Computed values

compound	symmetry	case	theory	remark	result
L12 Fe3Ni	Pm-3m	-	MACE-MPA-0 (machine-learned potential)	-	volume 11.6 Å³ per atom
Y2Fe3Al	P63/mmc, hexagonal	-	vdW-DF2	-	net magnetic moment 0.69 μB per atom
Li8Pb3	C2/m, monoclinic	Ge-on-Pb substitution (14-fold site), 1 of 9 replaced	OFR2	doubtful: it includes the strain energy of another functional's geometry	substitution energy 0.10 eV
TiCuAl	P-6m2, hexagonal	(11-20) surface, d_slab = 6.3 Å	vdW-DF-C09	-	work function 4.16 eV
AgCu4	I4/mmm, tetragonal	Ni-on-Cu substitution (next to 12 Cu), 1 of 20 replaced	DFT (r2SCAN)	-	lattice constant a 2.712 Å; lattice constant c 17.12 Å; mean distance from the doped site to its 12 nearest neighbours 2.543 Å; change in volume per atom -0.479 %
Ru2CoCu2Al5	P4mm, tetragonal	neutral Co-on-Cu antisite (next to 8 Al, 5 Cu and 1 Ru), calculated in a cell of 40 atoms	mBEEF	doubtful	net spin moment of the cell 3.62 μB; largest spin moment on one atom 1.379 μB
Ru2Co5Cu5	P3m1, trigonal	Ni-on-Cu substitution (site 3 of 5), 20% Ni-doped	DFT (r2SCAN)	-	density of states within about 0.4 eV of the Fermi level 0.779 states/eV per atom; spin polarisation near the Fermi level -26.11 %; net spin moment of the cell 9.634 μB; largest spin moment on one atom 1.920 μB
CaZrIr2	P4/mmm, tetragonal	(110) surface, d_slab = 9.1 Å	v2-sregTM	doubtful	density of states within about 0.2 eV of the Fermi level 0.822 states/eV per atom
Zn2VO4	C2/m, monoclinic	(100) surface, d_slab = 10.2 Å	DFT (r2SCAN)	-	electron affinity 4.26 eV
RhAsTe	P213	(001) surface, 15.4 Å film	DFT (r2SCAN)	-	electron affinity 4.77 eV
As5P3	P1, triclinic	-	r2SCAN+rVV10	-	energy of mixing from P and As in the Cmce structure 39.87 meV/atom
CaPd4Ga2Al	R-3m	-	DFT-PBEsol	doubtful	density of states within about 0.4 eV of the Fermi level 0.353 states/eV per atom
cubic Hf3N4	I-43d	Pd substituting for Hf, 4.17% Pd	DFT (r2SCAN)	-	net spin moment of the cell 0.000 μB; largest spin moment on one atom 0.003 μB
Mn2Rh3Ge	-	film, in (010) orientation,, approximately 13 Å thick, indexed in the ordered unit cell, with Fe on the outermost Mn sites	hybrid DFT (HSE06)	-	calculated band gap 0.00 eV
rock-salt NbC	Fm-3m	Mg substituting for Nb, 1 in 16	hybrid DFT (HSE06)	doubtful	substitution energy 2.40 eV
Cs2CaCdI6	P-3m1, trigonal	(10-10) surface, d_slab = 7.1 Å	DFT-PBEsol	-	ionization potential 5.46 eV